First-principles data

CHCCHCHCC dissociation into CHCCH and CHCC on the Si-terminated (011) surface of PtSi (lattice axes b < a < c) by r2SCAN+rVV10//rev-vdW-DF2 (remark: the same calculation in rev-vdW-DF2 missed its lab check) → activation energy (E_a) relative to the adsorbed reactant state 2.34 eV
the reaction Al(EtCp)I2* → Al(EtCp)I* + I* on Al/Ir-terminated IrAl(110) by r2SCAN+rVV10//rev-vdW-DF2 (remark: the same calculation in rev-vdW-DF2 missed its lab check; the barrier may be too low, as DFT didn't follow the whole path; the barrier may be far too high, as the path may not begin at the reactant's lowest pose) → activation energy (E_a) relative to the adsorbed reactant state 0.64 eV, transition-state energy relative to the gas-phase reactant -3.49 eV
the reaction Hf(NH2)I* → Hf(NH)I* + H* on Hf/N-terminated HfN(100) by r2SCAN+rVV10//rev-vdW-DF2 (remark: the same calculation in rev-vdW-DF2 missed its lab check; the program warned about an electronic state; the barrier may be too low, as DFT didn't follow the whole path) → activation energy (E_a) relative to the adsorbed reactant state 0.80 eV
elementary step Ta(CH3)2Cl(ad) → Ta(CH3)Cl(ad) + CH3(ad) on ε-TaN(10-11) terminated by N atoms by rev-vdW-DF2 (remark: this method missed its lab check) → activation energy (E_a) relative to the adsorbed reactant state 0.25 eV
I atom transfer from adsorbed SiF2I2 to the Si-terminated Mo3Si(110) surface, leaving SiF2I* by RPBE//rev-vdW-DF2 (remark: the barrier may be too low, as DFT didn't follow the whole path) → activation energy (E_a) relative to the adsorbed reactant state 0.02 eV, transition-state energy relative to the gas-phase reactant -0.49 eV
reaction Rh(acac)(cod)* → Rh(CH3C(O)CHC(CH2)O)(cod)* + H* on Rh(111) precovered with 5.1 H per nm², 1.57 nm² cell, acac: acetylacetonate, cod: 1,5-cyclooctadiene by rev-vdW-DF2 (remark: this method missed its lab check on clean surfaces' barriers) → activation energy (E_a) relative to the adsorbed reactant state 0.46 eV, TS energy shift, covered minus clean surface, gas-referenced 0.11 eV
surface reaction O2_ads → 2 O_ads at the Co/Si-terminated (110) surface of CoSi2 by r2SCAN+rVV10//rev-vdW-DF2 (remark: the same calculation in rev-vdW-DF2 missed its lab check; it probably has a faster way to split) → activation energy (E_a) relative to the adsorbed reactant state 0.08 eV, transition-state energy relative to the gas-phase reactant -3.03 eV
the reaction NO* → N* + O* on Al-terminated θ-CuAl2(001) by optB88-vdW//rev-vdW-DF2 (remark: the same calculation in rev-vdW-DF2 missed its lab check; the saddle has no imaginary mode on a rigid slab; the surface itself rearranges) → activation energy (E_a) relative to the adsorbed reactant state 0.08 eV